Computed values

Ag2CdSiS4 (Pmn21), Nb substituting for Ag, 1 in 8 / r²SCAN / a 7.596 angstrom / lattice constant b 7.214 angstrom / c 6.499 angstrom / avg. dopant–NN distance (4 neighbors) 2.558 angstrom / ΔV<sub>atom</sub>/V<sub>atom</sub> 0.048 %